DFT results

Compound  System  Method  Remark  Result
low-density non-crystalline InGaZnO$_4$ (mass density 4.75 g/cm³)  Zn atom (bonded to 3 O; 2.67 Å from the defect) at interstitial H (charge -1; as a hydroxyl; nearest metals Ga at 2.4 Å, Zn at 2.7 Å, In at 2.7 Å, In at 2.9 Å and Ga at 2.9 Å)  LAK on r²SCAN geometries  such values missed their lab check; a learned potential made the glass; it may ionize in a larger cell; metals trap two of the electrons, and in HSE06 such forms are almost never as stable as charge +1  ⁶⁷Zn C_Q 49.2 MHz
indium zinc oxide (amorphous, 1 In per 1 Zn)  Zn atom (bonded to 5 O; 3.30 Å from the defect) at an O vacancy holding one H (charge +1; as H on metal; the missing O was bonded to 4 In; nearest metals In at 2.1 Å, In at 2.2 Å, In at 2.2 Å, In at 2.4 Å and Zn at 3.5 Å)  LAK on r²SCAN geometries  such values missed their lab check; a learned potential made the glass  ⁶⁷Zn C_Q -12.2 MHz
amorphous In-Ga-Zn-O (In:Ga:Zn = 1:1:4)  Zn atom (bonded to 4 O at 2.02 to 2.11 Å), quenched structure 4, no defects  DFT-r2SCAN  such values missed their lab check; a learned potential made the glass  ⁶⁷Zn C_Q 24.6 MHz; electric field gradient asymmetry parameter 0.29
amorphous In-Ga-Zn oxide (In:Ga:Zn = 2:1:2)  Zn atom (bonded to 4 O; 2.72 Å from the defect) at an O vacancy (charge +2; the missing O was bonded to 2 In and 2 Zn; nearest metals In at 2.4 Å, Zn at 2.7 Å, In at 2.8 Å, Zn at 3.2 Å and In at 3.6 Å)  LAK on r²SCAN geometries  such values missed their lab check; a learned potential made the glass; includes a lasting rearrangement of the glass  ⁶⁷Zn C_Q -33.7 MHz